First-principles data

Fe11Co3Ir2 [Pm-3m]; r²SCAN; mass density: 10.09 g cm⁻³; decomposition energy (negative if stable): 15 meV/atom; cohesive energy: 5.14 eV per atom; Fermi-level density of states: 0.41 per eV per atom
Al2CaSe4 [Cccm, #66]; r2SCAN+rVV10; bulk modulus K: 40 GPa
RuOsTe4 [P21/c]; r²SCAN; enthalpy of formation: -0.26 eV per atom
Ga2Zn2La [I4/mmm, #139]; r²SCAN; atomic volume: 19.5 Å^3/atom
MoLi4O5 [P-1, #2]; r²SCAN; mass density: 3.85 g cm⁻³; cohesive energy: 4.90 eV per atom
WNbB2 [Amm2, #38]; PBE; enthalpy of formation: -0.61 eV per atom
Zr3Gd4O12 [P-1, #2]; r²SCAN; calculated Eg (direct): 4.50 eV
LuLiK2F6 [Fm-3m, #225]; r2SCAN0; calculated bandgap: 10.27 eV
LuYCl6 [Fm-3m]; r2SCAN0; net magnetization: 0.00 μ_B/atom
Zr3VSb5 [P63/mcm]; PBE; maximum atomic magnetic moment μ_max: 1.72 μ_B; μ_0M_s: 0.00 T; Fermi-level spin polarization magnitude: 0.0 %; energy of the lowest non-ferromagnetic order relative to the ferromagnetic state: -76.2 meV per magnetic atom
Ca2BCN [Cm, #8]; HSE06; calculated Eg (direct): 2.46 eV
VTi2Si6 [C222, #21]; PBE; net magnetization: 0.00 μ_B/atom
YCo13 [Fm-3c]; r²SCAN; maximum atomic magnetic moment μ_max: 1.92 μ_B; μ_0M_s: 1.52 T; Fermi-level spin polarization magnitude: 73 %; energy of the lowest non-ferromagnetic order relative to the ferromagnetic state: 178 meV per magnetic atom
Pt4RbP [P-1, #2], non-spin-polarized; r²SCAN; mass density: 9.20 g cm⁻³; cohesive energy: 4.79 eV per atom; Fermi-level density of states: 0.303 per eV per atom
LiOsWO6 [P321]; r²SCAN; energy of the lowest non-ferromagnetic order relative to the ferromagnetic state: -204 meV per magnetic atom
Pt3Th7 [P63mc, #186]; r²SCAN; mass density: 12.96 g cm⁻³; decomposition energy (negative if stable): -12 meV/atom; cohesive energy: 6.66 eV per atom; Fermi-level density of states: 1.12 per eV per atom